Simulation summary

r2SCAN gives Mg5Rh4Ga2 in P-1 a ρλ figure of merit along the worst transport axis of 25.7 ×10⁻¹⁶ Ω m².